{"formula": "AgNiAsCl", "sg": "R3m, #160", "case": "+1.5% biaxial strain parallel to (0001)", "xc": "DFT (PBEsol)", "average volume per atom [A^3/atom]": 17.7}
{"formula": "rock salt KI", "case": "pressurized to 4.5 GPa", "xc": "r2SCAN meta-GGA", "conduction-band effective mass [m_0]": 0.46, "lab value": "KI (Fm-3m) at ambient pressure: electron mass 0.536 m_e (polaron mass, cyclotron resonance)"}
{"formula": "C3Hf3N8", "sg": "Imm2, #44", "xc": "PET-OMAD-S (machine-learned potential)", "formation enthalpy [eV atom⁻¹]": -0.25}
{"formula": "KLaTi2O6", "sg": "Pmm2", "xc": "HSE06 hybrid DFT", "calculated energy gap [eV]": 3.32}